Calculated properties

When SiO2 in #180 is calculated with hybrid DFT (HSE06) (remark: doubtful: it includes the strain energy of another functional's geometry), the energy relative to the I41/amd structure is -12.23 meV/atom.